Simulation summary

Compound & Symmetry & System & Theory & Remark & Result \\
\hline
rhombohedral Ti$_{3}$MgK$_{4}$S$_{8}$ & R$\bar{3}$m & - & r2SCAN meta-GGA & the magnetic order is undecided & site magnetic moment (max.) 0.54 μB; magnetization 0.07 T; magnitude of the spin polarization at the Fermi level 100 %; FM stabilisation energy against the most favourable competing order 0.0 meV per magnetic atom \\
tetragonal spinel V$_{2}$CoO$_{4}$ & - & double counting: fixed, kelvin: 600 & PBEsol+DMFT at 600 K with a fixed double counting, paramagnetic & - & maximum persistent local magnetic moment along one axis in the paramagnetic state (DMFT) 2.80 μB; largest DMFT instantaneous local moment m$_{inst}$ along the spin quantisation axis 2.81 μB \\
PbTiO3 & P2/c & - & G0W0 from r²SCAN (with r²SCAN's spin-orbit coupling added) & - & calculated direct bandgap E$_{g}$,dir (G0W0 with SOC) 4.78 eV; calculated energy difference between the lowest direct and fundamental quasiparticle gaps (G₀W₀ including spin–orbit coupling) 0.23 eV \\
LaMo3N5 & P4/mmm & - & r2SCAN meta-GGA & - & volume 12.2 Å3/atom \\
monoclinic AsSe$_{2}$ & P2$_{1}$ & - & DD-RSH-CAM with spin-orbit coupling & - & calculated energy gap 1.38 eV \\
NiTh4N3 & Cmcm & (101) surface, no spin & r2SCAN meta-GGA & - & workfunction 2.60 eV \\
monoclinic Ni$_{2}$YC$_{2}$ & Pm & - & r2SCAN meta-GGA & - & theoretical density 6.41 g/cm^3; energy above the convex hull of competing phases 86 meV/atom; cohesive energy 6.01 eV per atom; N(E$_{F}$) 0.35 per eV per atom \\
orthorhombic NiCrY$_{2}$Si$_{4}$ & Pmmn & (1 1 1) surface plane & r2SCAN meta-GGA & - & surface energy per unit area 1.53 J m⁻² \\
monoclinic Ni$_{3}$VP$_{3}$ & P2$_{1}$/m & - & r²SCAN+rVV10 & - & volume 12.4 Å3/atom \\
triclinic GeTa$_{2}$Te$_{6}$ & P1 & - & r²SCAN+rVV10 & - & theoretical density 7.78 g/cm^3; energy above the convex hull of competing phases 29 meV/atom; cohesive energy 4.28 eV per atom; N(E$_{F}$) 0.05 per eV per atom \\
monoclinic CoNiNa$_{2}$O$_{4}$ & P2/m & - & r2SCAN meta-GGA & the magnetic order is undecided & net spin moment 0.12 μ_B/atom \\
X1-Gd$_{2}$SiO$_{5}$ & - & - & a test of r²SCAN's magnetic order (no splitting calculated) & not an altermagnet, but too close in energy to one to be ranked & HSE06-calculated average altermagnetic (AM) splitting of opposite-spin bands 0.000 eV \\
tetragonal CuCaN & P4$_{2}$/mmc & (1 0 1) surface plane & r2SCAN meta-GGA & - & workfunction 2.41 eV \\
tetragonal Be$_{4}$LiP$_{3}$ & I$\bar{4}$m2 & - & r2SCAN meta-GGA & - & theoretical density 1.97 g/cm^3; energy above the convex hull of competing phases 26 meV/atom; cohesive energy 3.80 eV per atom \\
hexagonal Mn$_{5}$Si$_{3}$C & P6$_{3}$/mcm & (10$\bar{1}$2) surface plane & r2SCAN meta-GGA & - & surface energy per unit area 1.80 J m⁻² \\
triclinic Au$_{2}$O$_{3}$Se$_{3}$S & P1 & - & r²SCAN+rVV10 & - & theoretical density 6.28 g/cm^3; energy above the convex hull of competing phases 3 meV/atom; cohesive energy 3.59 eV per atom \\